| formula | functional | remark | n-SBH [eV] | p-SBH [eV] |
|---|---|---|---|---|
| titanium(10-10) deposited on hafnium disulfide (0001) | r2SCAN+rVV10 with HSE06 band edges | this method failed a lab check: a barrier's change between two metals on one substrate | 0.25 | 1.60 |
| PtGe2 on GaN(0001) | r2SCAN with HSE06 band edges | this method failed its lab check | 1.41 | 1.74 |
| indium bismuthide (102) deposited on barium magnesium tungstate (111) | r2SCAN+rVV10 with HSE06 band edges | this method failed a lab check: a barrier's change between two metals on one substrate | 1.66 | 2.63 |
| I41/amd Mo2N(001) on P4/nmm SrHBr(001) | r2SCAN+rVV10 with HSE06 band edges | this method failed a lab check: a barrier's change between two metals on one substrate | 0.89 | 3.89 |